Calculated properties

Q: What does LDA give for Pb7S2Se5 [C2/m] (remark: doubtful: it includes the strain energy of another functional's geometry)?
A: The ΔH$_f$ is -0.5 eV/atom.

Task: estimate the GGA-PBE result for Cs$_2$Sr$_2$Cl$_3$Br$_3$ [No. 115].
Answer: ΔH$_f$ -2.2 eV/atom

Task: estimate the GGA-PBEsol result for ThGd [No. 221] (remark: not the ground state).
Answer: ΔH$_f$ 0.2 eV/atom

Q: What does GGA-PBE give for Pb$_2$ZrNbO$_6$ [No. 99]?
A: The ΔH$_f$ is -2.2 eV/atom.

Q: What does GGA-PBEsol give for Mg$_5$Zn$_2$O$_7$ [No. 12]?
A: The ΔH$_f$ is -2.4 eV/atom.

Q: What does GGA-PBEsol give for WMoRu$_5$Ir [No. 38]?
A: The ΔH$_f$ is -0.1 eV/atom.

Task: estimate the AM05 result for LaLuAl$_2$O$_6$ [No. 225] (remark: doubtful: it includes the strain energy of another functional's geometry).
Answer: ΔH$_f$ -3.3 eV/atom

Task: estimate the SevenNet-l3i5+D3(BJ) (machine-learned potential) result for Hf$_2$GeSiO$_8$ [No. 82].
Answer: ΔH$_f$ -2.9 eV/atom

Q: What does PET-OMAD-S (machine-learned potential) give for Ga$_7$BP$_8$ [No. 6]?
A: The ΔH$_f$ is -0.4 eV/atom.

Q: What does PET-MAD-S 1.6 (machine-learned potential) give for KNa$_2$SbCl$_6$ [No. 83]?
A: The ΔH$_f$ is -1.5 eV/atom.

Task: estimate the PET-MAD-S 1.6 (machine-learned potential) result for NbSbBr [No. 187] (remark: doubtful: it includes the strain energy of another functional's geometry).
Answer: ΔH$_f$ -0.4 eV/atom

Q: What does LAK give for InGa$_4$As$_5$ [No. 160] (remark: doubtful: it includes the strain energy of another functional's geometry)?
A: The ΔH$_f$ is -0.4 eV/atom.

Task: estimate the SevenNet-0 (machine-learned potential) result for TiZn2 [P63/mmc].
Answer: ΔH$_f$ -0.2 eV/atom

Task: estimate the revPBE result for RuMoN$_2$ [No. 164].
Answer: ΔH$_f$ 0.1 eV/atom

Task: estimate the GGA-PBE result for Mg2MnPt5B2 [P4/mbm].
Answer: ΔH$_f$ -0.5 eV/atom

Task: estimate the GGA-PBEsol result for SnCdO2 [P4mm] (remark: doubtful: it includes the strain energy of another functional's geometry).
Answer: ΔH$_f$ -1.0 eV/atom

Q: What does SevenNet-0 (machine-learned potential) give for Ti$_2$V$_2$Mn$_2$FeCo [No. 99]?
A: The ΔH$_f$ is -0.3 eV/atom.

Q: What does SevenNet-l3i5 (machine-learned potential) give for NaLiY2Se4 [Cm]?
A: The ΔH$_f$ is -1.7 eV/atom.

Q: What does MS2 give for t-hafnia (remark: doubtful: it includes the strain energy of another functional's geometry)?
A: The ΔH$_f$ is -3.5 eV/atom.
Experimentally, HfO2 (phase not stated) has a formation enthalpy of -1147.7 kJ/mol.

Task: estimate the revPBE result for Al2LuYO6 [P-3m1] (remark: doubtful: it includes the strain energy of another functional's geometry).
Answer: ΔH$_f$ -3.0 eV/atom

Task: estimate the PET-MAD-S 1.6+D3(BJ) (machine-learned potential) result for InTe (indium monotelluride) [No. 187].
Answer: ΔH$_f$ -0.5 eV/atom
In experiments on InTe (I4/mcm), the formation enthalpy is -17.2 kcal/mol (298 K).

Task: estimate the r²SCAN result for Pb$_3$Nb$_2$SnO$_9$ [No. 8].
Answer: ΔH$_f$ -2.1 eV/atom

Task: estimate the GGA-PBE result for ScSbSeTe2 [R3m] (remark: doubtful: it includes the strain energy of another functional's geometry).
Answer: ΔH$_f$ -0.7 eV/atom

Q: What does LAK give for WSe$_3$ (tungsten triselenide) [No. 14] (remark: doubtful: it includes the strain energy of another functional's geometry)?
A: The ΔH$_f$ is -0.1 eV/atom.